DFT results

formula	symmetry	system	method	volume [Å^3/atom]
SnSi2Ge3	#156	-1.5% biaxial strain in the (0001) plane	GFN1-xTB (tight binding)	24.0
laitakarite (Bi4Se2S)	-	-	r2SCAN+D3(BJ)	29.9